Simulation summary

monoclinic iron(III) niobate (P2/c) (biaxially strained by +2% in the (001) plane) was studied in HSE06, where its largest single-site spin moment (m_max) equals 4.237 μB.

Within optPBE-vdW, BaSb (P63/mmc) is found to have an E_form of -1.02 eV atom⁻¹.

iridium germanide (IrGe) (F-43m) was studied in vdW-DF2 (remark: without LO-TO splitting), where its highest Γ-point phonon frequency equals 229 cm-1.

Within DD-RSH-CAM, C8H12S4 (P-1) is found to have a computed bandgap energy of 4.50 eV.

the Ir-Co compound Ir3Co4 (R3m) (uniaxial strain ε = -2% along [1-100]) was studied in HSEsol, where its density of states within about 0.2 eV of the Fermi energy equals 0.391 states/eV per atom, its spin polarization near the Fermi level equals -3.65 % and its largest single-site spin moment (m_max) equals 2.201 μB.

Ge3S2Te4 (P3m1) (at 3 GPa) was studied in PBEsol, where its density of states within about 0.2 eV of the Fermi energy equals 0.602 states/eV per atom.

Experimentally, Cu0.5Ni0.5 (alloy, Fm-3m) has a Young's modulus of 200 GPa (film, homogeneous annealed foil, (111) texture, in-plane, microtensile test). Within r2SCAN, the Cu-Ni compound CuNi (Pmma) is found to have a density of states within about 0.2 eV of the Fermi energy of 1.105 states/eV per atom, a polycrystalline shear modulus in the Voigt-Reuss-Hill approximation of 68.82 GPa, a Hill-averaged Young's modulus of 184.7 GPa, an isotropic Poisson ratio (VRH) of 0.342, a polycrystalline longitudinal elastic wave velocity v_l of 5.540 km s⁻¹ and a shear sound speed (polycrystalline) of 2.717 km s⁻¹.

Cd3Zn3Se5Te (P3m1) (+1.6% biaxial strain in the (0001) plane) was studied in r2SCAN (remark: doubtful: two programs disagree under PBEsol), where its reciprocal of the direction-averaged inverse hole effective mass equals 0.317 m_e.

In the lab, NbO2 (low-temperature phase (distorted rutile), I41/a) shows a Debye temperature of 596 K (from elastic constants). In the lab, NbO2 (tetragonal, I41/a) shows a transverse speed of sound of 4.069 km/s (298 K, Hill average from single-crystal constants, ultrasonic pulse). Within HSE06, rutile niobium dioxide (P42/mnm) is found to have a shear sound speed (polycrystalline) of 4.472 km s⁻¹ and a Θ_D (elastic) of 657.4 K.

Within LAK, the W-Au compound WAu5 (P-62m) is found to have a power reflection coefficient at 589 nm of 48.70 %, a refractive index at 589 nm of 3.731, an optical extinction coefficient at a wavelength of 589 nm of 2.590, a refractive index at 193 nm of 1.353 and an optical extinction coefficient at a wavelength of 193 nm of 2.114.

Within HSE06+D3(BJ), C12H16CdN2S8 (C2/m) is found to have a conduction-band effective mass of 1.60 m_e.

magnesium silver manganese oxide (MgAg2MnO4) (P2/m) (biaxially strained by -1.5% in the (001) plane) was studied in HSE06, where its cell volume per atom equals 11.6 Å³/atom.